Computed values

bcc elemental tantalum by DFT (PBE) -> density of states within about 0.4 eV of the Fermi level 1.273 states/eV per atom
BaCuSbF(100) surface [P4/nmm, #129], 9.0 Å thick by DFT (r2SCAN) -> work function 3.90 eV
MnFeTe2 [P-3m1], (10-10) surface, 3.6 Å film by SevenNet-l3i5 (machine-learned potential) -> surface energy 0.42 J/m²
HfZrTaSe6, point defect Sb_Se (next to 2 Ta and 1 Zr) in a sheet, on 1 of 18 sublattice sites by PW91 -> density of states within about 0.4 eV of the Fermi level 0.302 states/eV per atom
Zn3S2Se [Imm2, #44] by PBEsol+D3(BJ) -> calculated band gap 1.62 eV
zinc-blende CdTe [F-43m], Mn substituting for Cd, 1 in 16 by DFT (PBEsol) -> lattice constant a 6.477 Å, mean distance from the doped site to its 4 nearest neighbours 2.687 Å, change in volume per atom -0.896 %
Nb3Sb [Pm-3n] by DFT (r2SCAN) -> bulk modulus 180 GPa
HfZr2N3 [C2/m, #12] by DFT (PBEsol) -> shortest distance between two atoms 2.238 Å
beta-gallium sesquiselenide(010) surface, 17.5 Å thick by HSE06@PBE -> ionization potential 5.90 eV
ReAg2Cl6 [R-3], neutral Ag-on-Re antisite, 36-atom cell, from the pure elements by DFT (PBEsol) (remark: not the ground state; doubtful: it includes the strain energy of another functional's geometry) -> formation energy 0.66 eV
YScAlN3(11-20) surface [P3m1, #156], 8.0 Å thick by DFT (PBE) -> ionization potential 2.85 eV
FeB-type YNi(010) surface, 6.1 Å thick by DFT (r2SCAN) -> work function 3.52 eV
InGaSb2 [P1, #1], point defect Hg_In (site 1 of 3), on 1 of 6 sublattice sites by DFT (PBEsol) -> lattice constant a 4.434 Å, lattice constant b 7.745 Å, lattice constant c 11.83 Å, mean distance from the doped site to its 4 nearest neighbours 2.760 Å, change in volume per atom -0.562 %
Li2CaSiO4 (lithium calcium orthosilicate) [I-42m, #121], (100) surface plane, 12.6 Å thick by DFT (LDA) (remark: doubtful: the cell may not be fully relaxed) -> ionization potential 7.04 eV
BeBr2 (beryllium dibromide) [P3121, #152] by revPBE -> calculated widest gap near the Fermi level 5.064 eV, calculated gap between filled and empty levels 5.064 eV
KBa3Ru2O9 [P63/mmc], neutral Ru vacancy, 30-atom cell by DFT (r2SCAN) (remark: doubtful: the moment doesn't fit the electron count, so bands are partly filled on this k-mesh) -> calculated widest gap near the Fermi level 0.588 eV, calculated gap between filled and empty levels 0.000 eV
NiGe (nickel monogermanide), slab cut parallel to the (010) plane, about 10 Å thick, with cobalt in place of the outermost nickel by DFT (PBE) -> density of states within about 0.2 eV of the Fermi level 0.572 states/eV per atom, spin polarisation near the Fermi level -32.77 %, largest spin moment on one atom 0.705 μB
MoWO6 [P4mm, #99] by DFT (PBE) (remark: doubtful: the cell and its end members may not have kept one structure) -> energy of mixing from WO3 and MoO3 in the P4/nmm structure 3.979 meV/atom
PdCoIr2Si8 [Cmmm, #65], point defect Cu_Ir, on 1 of 4 sublattice sites by DFT (LDA) -> lattice constant a 7.865 Å, lattice constant b 11.17 Å, lattice constant c 3.890 Å, mean distance from the doped site to its 8 nearest neighbours 2.416 Å, change in volume per atom -0.987 %
In2AlAsSb2(11-20) surface [P3m1, #156], 8.8 Å thick by DFT (PBEsol) -> ionization potential 4.82 eV
Pt3Se4Te2 [C2/m, #12] by DFT (PBE) -> lattice constant a 20.15 Å, lattice constant b 3.880 Å, lattice constant c 5.472 Å, density 8.976 g/cm³, mean distance to the nearest neighbour 2.573 Å, β of the conventional cell 90.37 °
WHfS2Se2 [P3m1, #156], neutral point defect V_Se (next to 3 Hf), supercell size: 24 atoms, reference: pure elements by rev-vdW-DF2 -> formation energy 2.09 eV
HfZrSe4, neutral Zr vacancy in a sheet, 24-atom cell by DFT (r2SCAN) -> largest spin moment on one atom 0.283 μB
MgCdZn3Se5 [Imm2, #44] by DFT (PBEsol) -> transverse speed of sound in a polycrystal 2.079 km/s, elastic Debye temperature 240.1 K
NbMoO4, two-dimensional (2D) nanosheet by hybrid DFT (HSE06) -> calculated band gap 0.00 eV
RuNiGe2 [Pmn21, #31] by PET-OMat-S (machine-learned potential) -> formation energy -0.26 eV per atom
Ag4B3C [P-6m2] by SevenNet-0 (machine-learned potential) -> volume 12.6 Å³ per atom
Ge3Si3N8 [Pm, #6], point defect Al_Ge (site 2 of 3), on 1 of 6 sublattice sites by hybrid DFT (HSE06) -> calculated widest gap near the Fermi level 4.034 eV, calculated gap between filled and empty levels 0.000 eV
D022-TiGa3(100) surface [I4/mmm, #139], 7.5 Å thick by DFT (PBEsol) -> surface energy 1.69 J/m²
InGaSe2 [Cm, #8], two-dimensional (2D) nanosheet, 1-layer by HSE06@PBE -> calculated band gap 2.39 eV
MgGeO3 (magnesium metagermanate) [C2/m, #12], (100) surface plane, 18.5 Å thick by DFT (r2SCAN) -> electron affinity 4.86 eV
Ag [Fm-3m], Fe substituting for Ag, 1 in 27 by DFT (PBEsol) -> spin polarisation near the Fermi level -30.57 %, net spin moment of the cell 2.403 μB, largest spin moment on one atom 2.860 μB